Computed values

1T'-molybdenum ditelluride, +4.5% isotropic strain within the (001) plane by MS2 → density of states within about 0.4 eV of the Fermi level 0.409 states/eV per atom
Pb₂SSe (space group Amm2, No. 38) by LDA → electron effective mass 0.14 m_e